Ti3Ta3Si4 (space group Amm2) was studied in DFT-HSE06, where its calculated bandgap equals 0.00 eV.

Within GW (G0W0@PBE), C10H10Cl2ZnN6O2 (space group P-1) is found to have a calculated bandgap of 4.97 eV.

Within DFT-PBEsol, Hf3Si3N8 (space group C2) (+1% biaxial strain in the (001) plane, other dimensions held) is found to have a calculated bandgap of 1.81 eV.

Within AM05, Cu3Co4Ni5 (space group Pmm2) (at 15 GPa) is found to have a calculated bandgap of 0.00 eV.

Within PBE0@PBE, ordered Rb₀.₅K₀.₅Br₀.₅I₀.₅ (space group P4/mmm) (-1.6% equibiaxial strain in (110)) is found to have a calculated bandgap of 5.95 eV.

Sc₆Bi₂SbTe₃ (space group C2/m) (-4.5% equibiaxial strain in (001)) was studied in DFT-HSE06, where its calculated bandgap equals 0.00 eV.

Ag₃Rh₃Ir₆Al₄ intermetallic (space group Cm) (under an applied pressure of 4 GPa) was studied in DFT-HSE06, where its calculated bandgap equals 0.00 eV.

CaRuPb₂O₆ (calcium ruthenium lead oxide) (space group R-3) (uniaxial strain ε = +1.5% along [1-100]) was studied in DFT-HSE06, where its calculated bandgap equals 0.00 eV.